When Ta3CoPd2Ge3 (space group Amm2) is calculated with MACE-MPA-0 (machine-learned potential), the shear modulus (Hill average) is 72.88 GPa, the Young's modulus (Hill average) is 193.8 GPa, the Poisson's ratio (Hill average) is 0.330, the longitudinal speed of sound in a polycrystal is 4.800 km/s, the transverse speed of sound in a polycrystal is 2.420 km/s and the elastic Debye temperature is 325.4 K.
We ran DFT-r2SCAN on MgCo2AsP (space group Cm, no. 8) (remark: doubtful: the cells may be in different spin or electronic states, so their differences needn't come from the stated change) and found that its energy relative to the I4mm order is -4.518 meV/atom.